First-principles data

r2SCAN+rVV10 predicts that Ba2AlSbTe5 (No. 62) has a lowest optical vibration of 33 cm⁻¹ and a highest vibration at Γ, with the longitudinal shift of 343 cm⁻¹. r2SCAN+rVV10 gives Pb3Bi2Te6 (No. 151) a lowest optical vibration of 25 cm⁻¹ and a highest vibration at Γ, with the longitudinal shift of 129 cm⁻¹. r²SCAN predicts that Gd8W7Mo5O48 (No. 1) has a lowest optical vibration of 31 cm⁻¹. r²SCAN gives Sc3C4 (No. 71) a lowest optical vibration of 47 cm⁻¹, a highest vibration at Γ, without the longitudinal shift of 1566 cm⁻¹ and a root-mean-square frequency of the vibrations of 546 cm⁻¹. r2SCAN+U predicts that Be4Al7CrO16 (Pm) has a lowest optical vibration of 166 cm⁻¹. r2SCAN+rVV10 predicts that CaGeTe2 (No. 166) has a lowest optical vibration of 52 cm⁻¹ and a highest vibration at Γ, with the longitudinal shift of 226 cm⁻¹. r2SCAN+D4 gives WO2(SeO3) (P21/m) a lowest optical vibration of 52 cm⁻¹, a highest vibration at Γ, with the longitudinal shift of 1047 cm⁻¹, a total width of the hyperbolic ranges of 586 cm⁻¹ and a lowest polar vibration of 105 cm⁻¹. r²SCAN predicts that Ba3Sc2IrO9 (P-3m1) has a lowest optical vibration of -45 cm⁻¹. r2SCAN+rVV10 gives monoclinic MnSb2S4 a lowest optical vibration of 11 cm⁻¹. r²SCAN predicts that Cu6Cr3RhMo4O24 (No. 148) has a lowest optical vibration of 94 cm⁻¹.